Simulation summary

CsSc6In7Te14 (R-3) was studied in r2SCAN+rVV10, where its formation energy per atom equals -0.91 eV atom⁻¹.